With DFT-PBEsol, we obtain for CaTcF6 (R-3) an energy relative to the P312 structure of -21.66 meV/atom.

With DFT-PBEsol, we obtain for WSrF6 (C2/m) an energy relative to the P312 structure of 11.18 meV/atom.